Within DFT-r2SCAN, BeSiN2 (Pna21, #33) (remark: without LO-TO splitting) is found to have a highest zone-center phonon frequency of 1078 cm-1.